Simulation summary

| compound | space group | theory | calculated E_gap [eV] |
|---|---|---|---|
| ScAlO3 | R3c | GW (G0W0 from PBE) | 7.32 |